{"formula": "amorphous In-Ga-Zn-O (In:Ga:Zn = 1:3:2)", "case": "O atom (of those within 4 Å) whose 1s level changes most at an O vacancy holding one H (charge +1)", "xc": "r²SCAN ΔSCF", "remark": "not checked against measurements; a learned potential made the glass; without the cell's charged background, about 0.2 eV higher per unit of positive charge; some sites include a lasting rearrangement of the glass", "mean shift in O 1s core-electron binding energy (ΔCEBE) across the 3 sites whose first coordination shell is 1 In, 2 Ga and 1 Zn, measured from the O average in the defect-free film [eV]": 0.44}
{"formula": "PdSi", "sg": "Pnma", "case": "free-standing [001] nanowire (d = 0.61 nm), 12 atoms per unit cell, composition Pd6Si6, T = 300 K, transport along the wire axis, projected onto atomic spheres", "xc": "r2SCAN", "proportion of the total ballistic conductance G_bal on atoms with reduced coordination [%]": 97.0}
{"formula": "decomposition of adsorbed Co(PF3)4 to adsorbed Co(PF3)3 and adsorbed PF3 on Co/Si-terminated CoSi2(110)", "xc": "RPBE//rev-vdW-DF2", "remark": "this method puts whole depositions too far uphill", "energy change of the surface reaction, each species adsorbed on its own [eV]": -2.54}
{"formula": "additional lanthanum atom in the amorphous Nb2O5 matrix", "case": "charge state +3, EF at midgap, averaged over the lowest-energy site of each cell", "xc": "DD-PBE0 on r²SCAN geometries", "remark": "not checked against measurements; a learned potential made the glass; the glass settled further in some cells", "solution energy relative to a free La atom [eV]": -13.01}
{"formula": "transition state for gas-phase ligand exchange between HfHCl3 and SiH4 to give HfH2Cl2 and SiH3Cl", "case": "singlet PES", "xc": "ωB97X-D3(BJ)", "distance between the Si and Cl atoms of the bond being made [Å]": 2.28, "Mayer bond order of the developing silicon–chlorine bond": 0.72}
{"formula": "W substituting for Sc at the coincidence interface of Al3Sc(111) with two sheets of graphene", "case": "one solute atom per 0.87 nm², matched at 3:16 surface cells, rotated by 30°, graphene strained by 1.8% and 1.8%", "xc": "rev-vdW-DF2", "remark": "the same calculation in r2SCAN missed its lab check; an idealized interface, with no sites tried inside the graphene", "change in ideal work of separation per segregant atom, Rice-Wang thermodynamic model, segregant on the Al3Sc fracture surface (negative if embrittling) [eV]": 0.01}
{"formula": "HfZrO4", "sg": "P21", "case": "interstitial Pt, an ordered alloy, with the pure elements as reservoirs", "xc": "HSE06", "remark": "a lower state may be missing; a hybrid suits this metal reservoir poorly; not checked against measurements", "defect formation energy at mid-gap [eV]": 5.98, "ground-state defect charge for EF − EV = Eg/2 [e]": 2, "defect formation energy at the valence band maximum (q = +4) [eV]": -3.15, "defect formation energy at the valence band maximum (q = +2) [eV]": 0.24, "defect formation energy at the valence band maximum (q = 0) [eV]": 6.46}
{"formula": "Pca2₁ HfO2 with 3.12% Be on cation sites, compensated by vacancies on 1.56% of O sites", "case": "uniform switching with polar-spacer interchange, (001) film, ε_biax = -2%, one quasirandom Hf31BeO63 cell", "xc": "r²SCAN+rVV10", "mean anion displacement relative to the cations [Å]": 0.527, "Z* of an anion averaged over its travel [e]": -2.06}
{"formula": "interstitial H near the interface of SiO2 on relaxed Si0.25Ge0.75(001)", "case": "8.6 Å into the Si0.25Ge0.75 from interface 1, bonded to 1 Ge + 1 Si at charge +1, bonded to 1 Si at charge -1", "xc": "TASK", "remark": "one site in one model; the same calculation in HSE06 missed its lab check", "trap energy ET − EV for the +1/-1 transition, with respect to the Si0.25Ge0.75 valence band [eV]": 0.26}
{"formula": "alpha-Al2O3", "sg": "R-3c", "case": "Hf_Al–Ge_Al center, charge 0, atom: O with 2 Al at 1.78 to 1.79 Å and 1 Hf at 2.04 Å, 2.0 Å from the defect", "xc": "r²SCAN ΔSCF", "remark": "such values missed their lab check", "O 1s XPS chemical shift relative to the defect-free host [eV]": -0.97, "O 1s BE shift due to initial-state effects, relative to the perfect lattice [eV]": -0.61, "screening contribution to the O 1s binding-energy shift with respect to the pristine crystal [eV]": -0.36}
{"formula": "NH-terminated TiN(111) (1 ML of NH on the sites of the next N layer)", "case": "Cl atom (in BCl2; bonded to B; accepting 2 H bonds from N; one of 2 alike) of the adsorbed product of the step N-H* + BCl3 → N-BCl2* + HCl, surface coverage 1.08 nm⁻²", "xc": "r²SCAN on r²SCAN+rVV10 geometries", "remark": "an idealized termination; the product may have lower forms; the hole is probably overscreened in this small cell", "net Bader charge of the core-ionized chlorine atom, core-hole charge included [e]": -0.05, "gain in QTAIM electron population of the adsorbate due to the core hole (exaggerates the charge transfer)": 0.45}
{"formula": "reaction Co(CH3N(CH3)CH2CHN(CH3)CH3)Cl* → CoCl* + CH3N(CH3)CH2CHN(CH3)CH3* on Co(0001)", "xc": "RPBE//rev-vdW-DF2", "remark": "an earlier saddle may be higher", "transition-state energy relative to the adsorbed reactant [eV]": 0.90}